When an ordered monolayer of the alcohol C10H5F17O (R-OH → RO* + ½ H2, R = 1H,1H,2H,2H-perfluorodecyl) on pristine Rh(111) (coverage 2.68 molecules nm⁻², 1 per surface cell) is calculated with rev-vdW-DF2 (remark: not checked against measurements), the average reaction energy per adsorbate (uncoated surface and gas as reference, negative = favourable) is -0.96 eV, the reaction energy per unit area relative to the uncoated surface and gas-phase molecules (negative = favorable) is -2.6 eV/nm² and the surface work function prior to functionalisation is 5.45 eV. When initially bare monoclinic WO3(001), after adsorbing 1.8 HF per nm² (1.08 nm² cell) is calculated with RPBE//r²SCAN+rVV10, the modification-induced vacuum level shift, measured against the potential deep inside the slab is 0.10 eV. We ran rev-vdW-DF2 on the reaction Ru(CH2CHCH2)2(cod)* → Ru(cyclo[CCH2CH2CHCHCH2CH2CH])(CH2CHCH2)2* + H* on Ru(0001) precovered with 7.5 O per nm² (1.59 nm² cell, cod: 1,5-cyclooctadiene) (remark: this method missed its lab check on clean surfaces' barriers; the barrier may be too high, as the path starts above the reactants' lowest state; any barrier to entering the layer is left out) and found that its TS energy vs. gas-phase reactant is -0.11 eV. When Ir(MeCp)(cod) adsorbed on Ir(111) precovered with 7.4 O per nm² (1.61 nm² cell, cod: 1,5-cyclooctadiene) is calculated with RPBE//rev-vdW-DF2 (remark: the same calculation in rev-vdW-DF2 missed its lab check on clean surfaces; includes a transfer of charge that depends on the cell, and is probably overstated), the E$_{ads}$ (negative if bound) is 0.19 eV.